Computed values

LDA predicts that ordered Si0.5Sn0.5 [Pmma, No. 51] (at 8 gigapascals) has a mean atomic volume of 23.6 Å^3/atom.